Computed values

Zn2HgSeTe2 [P2, No. 3] | SCAN | D(E) averaged from about 0.4 eV below to about 0.4 eV above E_F: 0.049 states/eV per atom